ZnCd2Se3 in I212121 / PET-OMat-S (machine-learned potential) / E_mix (ref. ZnSe and CdSe, both P6222) 10.65 meV per atom